First-principles data

1. Cl6K7Ni4S2 (Cmmm): r2SCAN density 3.08 g/cm³, energy above competing phases 45 meV/atom, cohesive energy 3.59 eV/atom, states at Fermi level 0.20 per eV per atom
2. BFeMo2 (Cmcm): PBE density 9.01 g/cm³, energy above competing phases 218 meV/atom, cohesive energy 6.03 eV/atom, states at Fermi level 0.68 per eV per atom
3. Li3TbBi2 (P-3m1): r2SCAN density 7.28 g/cm³, states at Fermi level 0.02 per eV per atom
4. CsVBr3 (P63/mmc): r2SCAN+U+rVV10 density 4.54 g/cm³, energy above competing phases -68 meV/atom